Calculations on Ni6In5Sn [R32] (+2.25% shear strain between [0001] and [1-100]) with r2SCAN meta-GGA yield a mean distance to the nearest neighbour of 2.552 Å, a shortest distance from Sn to its first shell of neighbours of 2.563 Å and a longest distance from Sn to its first shell of neighbours of 2.602 Å. Calculations on Ba2MgCdAu4Zn4 [C2/m] with r2SCAN meta-GGA (remark: without LO-TO splitting) yield a top optical phonon of 219 cm⁻¹. Calculations on B3N2P [I-4m2] (+3% uniaxial strain along [100]) with GGA-PBEsol yield a volume of 8 Å³ per atom. With PET-OMAD-S (machine-learned potential), we obtain for ordered PbS0.25Se0.5Te0.25 [R3m] (6 GPa) (remark: without LO-TO splitting) a top optical phonon of 214 cm⁻¹. Calculations on Y2VAu3 [R-3m] with r2SCAN meta-GGA yield an energy of formation of -0.5 eV per atom. With GGA-PBEsol, we obtain for Ru2Pt [R32] a resistivity from phonons at 300 K (in the basal plane) of 23.47 μΩ cm, a resistivity from phonons at 300 K (along c) of 17.73 μΩ cm, an electron-phonon coupling constant λ of 0.561 and an electrons' mean free path at 300 K of 4.070 nm. With PET-MAD-S 1.6 (machine-learned potential), we obtain for TiIrZn2 [F-43m] an energy of formation of -0.5 eV per atom. With GGA-PBEsol, we obtain for La4SnSe3 [I4/mmm] an energy of formation of -1.7 eV per atom.